First-principles data

Q: What does DFT-HSE06 give for the (001) face of epsilon-FeSi (d$_{slab}$ = 8.8 Å)?
A: The net magnetic moment is 0.92 μB/atom.